First-principles data

Within MS-PBEl, a substitutional Ge impurity at the In site in InPt6Sc (P4/mmm) (substituted fraction x = 1/4) (remark: doubtful: it includes the strain energy of another functional's geometry) is found to have a ΔE_sub of 0.4 eV.
As substituting for Te in BeTe (R-3m) (1 in 26) was studied in r2SCAN+D3(BJ) (remark: doubtful), where its ΔE_sub equals 1.0 eV.
Within r2SCAN meta-GGA, Zr substituting for Fe in rhombohedral BiFeO3 (R3c) (1 in 8) is found to have a ΔE_sub of -4.7 eV.
Ag substituting for Ir (4-fold site) in Mg2TiIr5B2 (P4/mbm) (1 in 20) was studied in HSE06 hybrid DFT, where its ΔE_sub equals 2.7 eV.
A substitutional Cs impurity at the K site in AuKS3 (C2/c) (substituted fraction x = 1/6) was studied in r2SCAN meta-GGA, where its ΔE_sub equals -0.2 eV.
Within HSE06 hybrid DFT, a substitutional Al impurity at the Mg site (14-fold site) in Sn2Mg6Ba (P4/mmm) (substituted fraction x = 1/24) (remark: doubtful) is found to have a ΔE_sub of 0.3 eV.
Within DFT-LDA, a substitutional Sb impurity at the Ge site (site 1 of 3) in Ge5Te6 (C2/m) (substituted fraction x = 1/15) (remark: doubtful: it includes the strain energy of another functional's geometry) is found to have a ΔE_sub of 0.0 eV.
As substituting for P in Cs2PtP2 (C2/c) (1 in 12) was studied in MACE-MPA-0 (machine-learned potential), where its ΔE_sub equals 0.0 eV.
Within SevenNet-0+D3(BJ) (machine-learned potential), a substitutional Ge impurity at the As site (site 1 of 2) in RuAsSe (P2_1) (substituted fraction x = 1/12) is found to have a ΔE_sub of 0.3 eV.
Within DFT (PBEsol), a substitutional vanadium impurity at the Sc site (next to 4 As and 2 Se) in Sc5As2Se2 (Cmce) (substituted fraction x = 1/20) is found to have a ΔE_sub of 1.3 eV.
Within MACE-MPA-0 (machine-learned potential), a substitutional B impurity at the C site (next to 5 Hf and 1 Zr) in ordered Hf1.5Zr0.5CN (P4mm) (substituted fraction x = 1/8) is found to have a ΔE_sub of 1.4 eV.
Within r2SCAN meta-GGA, a substitutional K impurity at the Cs site in Cs2SbOF5 (I4mm) (substituted fraction x = 1/8) is found to have a ΔE_sub of 0.3 eV.
Within HSE06 hybrid DFT, a substitutional Si impurity at the Sn site in Sn2Pd9Pt (P4/mmm) (substituted fraction x = 1/8) (remark: doubtful: it includes the strain energy of another functional's geometry) is found to have a ΔE_sub of 0.5 eV.
A substitutional Ga impurity at the In site (site 2 of 4) in In4HgP4S (R3m) (substituted fraction x = 1/16) was studied in r2SCAN+D3(BJ)-ATM, where its ΔE_sub equals -0.1 eV.
A substitutional Cu impurity at the Ni site (6-fold site) in Ni7CaSr2B2 (C2/m) (substituted fraction x = 1/21) was studied in SevenNet-l3i5 (machine-learned potential), where its ΔE_sub equals 0.0 eV.
Within DFT-LDA, Zr substituting for Ta in 2H-TaS2 (P63/mmc) (1 in 8) (remark: doubtful: it includes the strain energy of another functional's geometry) is found to have a ΔE_sub of -0.5 eV.
A substitutional Bi impurity at the Ta site in Ta2Sr3O7 (I4/mmm) (substituted fraction x = 1/4) was studied in DFT (PBEsol), where its ΔE_sub equals 4.3 eV.
Within r2SCAN+SOC, a substitutional Sr impurity at the Ca site in Al3RhCa2 (R-3m) (substituted fraction x = 1/8) is found to have a ΔE_sub of 0.6 eV.
Within r2SCAN meta-GGA, a substitutional Fe impurity at the Zn site (site 2 of 6) in Zn6MgSe5Te2 (R3m) (substituted fraction x = 1/18) is found to have a ΔE_sub of 1.3 eV.
Pd substituting for Ni in Ti2Ni (Fd-3m) (1 in 8) was studied in DFT (PBEsol), where its ΔE_sub equals -0.2 eV.
Hf substituting for Ca in SrCaAg3 (Cmcm) (1 in 6) was studied in DFT (PBEsol), where its ΔE_sub equals 1.4 eV.
A substitutional In impurity at the Fe site in NiPt2Fe (P4/mmm) (substituted fraction x = 1/8) was studied in DFT (PBEsol), where its ΔE_sub equals -0.5 eV.
Within HSE06 hybrid DFT, a substitutional Pd impurity at the Ti site in anatase (titanium dioxide) (substituted fraction x = 1/10) is found to have a ΔE_sub of 9.8 eV.
Within PET-OMat-S (machine-learned potential), a substitutional Co impurity at the Mn site in Fe3MnN4 (I-42m) (substituted fraction x = 1/4) is found to have a ΔE_sub of 0.8 eV.
Within r2SCAN meta-GGA, a substitutional Ag impurity at the Ru site (14-fold site) in Al2RhRu2Nb (P4mm) (substituted fraction x = 1/8) is found to have a ΔE_sub of 1.8 eV.
A substitutional Nb impurity at the Ta site in TaHfN (P4/nmm) (substituted fraction x = 1/8) was studied in r2SCAN meta-GGA, where its ΔE_sub equals 0.0 eV.
Within MACE-MPA-0 (machine-learned potential), a substitutional Pd impurity at the Pt site in Ni3PtGeSi3 (R3) (substituted fraction x = 1/4) is found to have a ΔE_sub of 0.1 eV.
A substitutional Ge impurity at the Ir site in tetragonal IrV (substituted fraction x = 1/16) was studied in DFT-LDA (remark: doubtful: it includes the strain energy of another functional's geometry), where its ΔE_sub equals 0.2 eV.
Within r2SCAN meta-GGA, a substitutional Li impurity at the Ga site in Ga2Ta5C3 (R-3m) (substituted fraction x = 1/8) (remark: doubtful) is found to have a ΔE_sub of 1.3 eV.
A substitutional Cd impurity at the Al site in AlAgMg2Te4 (I-42m) (substituted fraction x = 1/5) was studied in r2SCAN meta-GGA, where its ΔE_sub equals 1.3 eV.
Within OFR2, Ag substituting for Pd in Hf2PdCu2 (P4/mbm) (1 in 6) (remark: doubtful: it includes the strain energy of another functional's geometry) is found to have a ΔE_sub of 1.0 eV.
Within SevenNet-l3i5 (machine-learned potential), a substitutional Ca impurity at the Mg site (next to 5 Mg, 8 Rh and 1 Sc) in Rh5ScMg4 (P4/mmm) (substituted fraction x = 1/16) is found to have a ΔE_sub of 1.0 eV.